Simulation summary

DFT (PBEsol) run on SrCaYAgSe4 in P2/m, #10, -0.8% (001) biaxial strain (remark: without LO-TO splitting) finished: highest-frequency Γ mode without LO–TO splitting = 234 cm-1
DFT (r2SCAN) run on Ti8Pd in I4/mmm (remark: without LO-TO splitting) finished: highest-frequency Γ mode without LO–TO splitting = 260 cm-1
DFT (PBEsol) run on ordered Cd0.5Zn0.5O in R3m, #160 (remark: without LO-TO splitting) finished: highest-frequency Γ mode without LO–TO splitting = 556 cm-1
DFT (r2SCAN) run on LiNbO3-type zinc metagermanate in R3c, #161, uniaxially strained by -2% along [11-20] (remark: without LO-TO splitting) finished: highest-frequency Γ mode without LO–TO splitting = 763 cm-1
DFT (PBEsol) run on HfAu5 in P-62m, #189 (remark: without LO-TO splitting) finished: highest-frequency Γ mode without LO–TO splitting = 143 cm-1
HSE12s run on Ni2AuGa in P4/mmm, #123, +1.2% (001) biaxial strain (remark: without LO-TO splitting) finished: highest-frequency Γ mode without LO–TO splitting = 237 cm-1
PET-OMAD-S (machine-learned potential) run on Hg3Sn2Se4Te in R3m (remark: without LO-TO splitting) finished: highest-frequency Γ mode without LO–TO splitting = 146 cm-1
DFT (r2SCAN) run on SrMg2InSn in I4mm, #107, shear strain of +1.8% between the [110] and [001] directions (remark: without LO-TO splitting) finished: highest-frequency Γ mode without LO–TO splitting = 235 cm-1